DFT results

Calculations on substitutional Y on the Sr site in strontium tin oxide (space group #74) (1 in 6) with hybrid DFT (HSE06) (remark: doubtful: it includes the strain energy of another functional's geometry) yield a substitution energy of -0.21 eV.
With hybrid DFT (HSE06), we obtain for substitutional In on the Ga site (4-fold site) in Ga₄AlN₃P₂ (space group #5) (1 in 12) a substitution energy of 1.09 eV.
Calculations on substitutional Pb on the Sn site in a sheet of Hf₂SnSe₆ (1 in 4) with r2SCAN+rVV10 (remark: doubtful: it includes the strain energy of another functional's geometry) yield a substitution energy of 1.04 eV.
With DFT (r2SCAN), we obtain for Pt substituting for Pd (site 1 of 4) in LaHf2Pd9 (space group P4/mmm) (1 in 18) a substitution energy of -0.23 eV.
With r2SCAN+SOC, we obtain for Br substituting for Te in rock-salt GaTe (space group Fm-3m) (1 in 27) (remark: doubtful: it includes the strain energy of another functional's geometry) a substitution energy of -0.48 eV.
With N12, we obtain for substitutional Se on the As site in RbNaPtAs₂ (space group #63) (1 in 16) a substitution energy of -0.11 eV.
With DFT-PBEsol, we obtain for substitutional As on the Si site (site 3 of 5) in Ti₄Nb₄Si₅Ge₃ (space group #6) (1 in 10) a substitution energy of 0.15 eV.
With AM05, we obtain for substitutional Sn on the In site (site 2 of 2) in La₉In₃N₂ (space group #164) (1 in 6) (remark: doubtful: it includes the strain energy of another functional's geometry) a substitution energy of -0.72 eV.
Calculations on substitutional Pd on the Au site (8-fold site) in CaAu₅ (space group #191) (1 in 30) with OFR2 (remark: doubtful: it includes the strain energy of another functional's geometry) yield a substitution energy of -0.46 eV.
With r2SCAN+D3(BJ), we obtain for substitutional Br on the S site (site 6 of 10) in ZrTi₂Sn₂S₁₀ (space group #156) (1 in 30) (remark: doubtful) a substitution energy of 0.30 eV.
With DFT (r2SCAN), we obtain for substitutional Cd on the Y site (site 1 of 3) in monoclinic yttrium(III) oxide (space group #12) (1 in 18) a substitution energy of 8.43 eV.
With r2SCAN+D3(BJ), we obtain for substitutional Se on the Te site (site 2 of 2) in BiTe₂Br₄ (space group #2) (1 in 8) a substitution energy of 0.00 eV.
Calculations on substitutional Bi on the Hf site (15-fold site) in Hf₃AlN (space group #63) (1 in 18) with hybrid DFT (HSE06) yield a substitution energy of 3.33 eV.
With r2SCAN+SOC, we obtain for substitutional Y on the Ba site in BaCoSi₂ (space group #59) (1 in 8) a substitution energy of -0.21 eV.
With DFT (r2SCAN), we obtain for substitutional Sc on the Ti site (site 2 of 2) in Ti₄InC₂P (space group #187) (1 in 16) a substitution energy of 0.33 eV.
Calculations on substitutional Ga on the Ge site (site 6 of 8) in Ge₈SSe₅Te₂ (space group #6) (1 in 16) with hybrid DFT (HSE06) (remark: doubtful: it includes the strain energy of another functional's geometry) yield a substitution energy of 0.24 eV.
With TM, we obtain for substitutional O on the N site (site 4 of 4) in In₂Ga₃AlN₆ (space group #146) (1 in 12) (remark: doubtful: it includes the strain energy of another functional's geometry) a substitution energy of -1.41 eV.
Calculations on substitutional Zn on the Cu site in TbCu₄In (space group #216) (1 in 16) with SevenNet-l3i5 (machine-learned potential) yield a substitution energy of -0.02 eV.
Calculations on substitutional Zn on the Si site in Sc₅Si₂Bi (space group #69) (1 in 8) with hybrid DFT (HSE06) yield a substitution energy of 1.20 eV.
Calculations on substitutional Cr on the Cd site in cadmium diarsenide (space group #98) (1 in 16) with DFT (r2SCAN) yield a substitution energy of 0.85 eV.
With optB86b-vdW, we obtain for substitutional Y on the In site in orthorhombic lanthanum indium oxide (space group #62) (1 in 8) (remark: doubtful: it includes the strain energy of another functional's geometry) a substitution energy of -4.96 eV.
Calculations on substitutional P on the As site (site 2 of 4) in Al₃B₃As₄Sb₂ (space group #156) (1 in 12) with DFT-PBEsol yield a substitution energy of -0.01 eV.
With PET-OMat-S (machine-learned potential), we obtain for substitutional C on the P site in Nb₅B₂P (space group #69) (1 in 4) a substitution energy of 3.10 eV.
Calculations on substitutional N on the O site (site 3 of 4) in Cu₄In₃GaO₈ (space group #10) (1 in 16) with r2SCAN+D4 (remark: doubtful: it includes the strain energy of another functional's geometry) yield a substitution energy of 4.04 eV.